aluminum arsenide (F-43m), H_i at the Al-terminated core of the 30° Shockley partial, Burgers vector 1/6⟨112⟩, line along ⟨110⟩, glide plane (111), core structure: glide set, with its core atoms paired along the line, one defect per 16.1 Å of line; r²SCAN; d_NN(H) at the dislocation core, q = +1: 1.68 Å; net atomic charge of H at the dislocation core from Löwdin population analysis, charge state +1: -0.23 e; distance of the lowest-energy site from the dislocation core centre, charge state +1: 0.6 Å; excess Voronoi volume of its most stable site in the clean dislocation core, for charge state +1: 0.2 %